Simulation summary

* diamond-cubic germanium, (111) slab, 10.0 Å film, hydrogen-capped: HSEsol IP 4.9 eV
* omega-zirconium: LDA DOS near EF (about ±0.2 eV) 0.993 states/eV per atom